Calculated properties

BiSbSe2Te, 2D sheet | MACE-MPA-0 (machine-learned potential) (remark: doubtful: the cell and its end members may not have kept one structure) | E_mix (reference: Bi2Se2Te and Sb2Se2Te sheets of the same type) -5.849 meV atom⁻¹